Calculated properties

Within PBEsol, TiNbVSi6 (P2) is found to have a volume of 13.6 Å³/atom.